We ran r²SCAN on monoclinic BaSi4O9 [C2] (remark: doubtful) and found that its hole mass (harmonic mean over directions) is 2.100 m_e.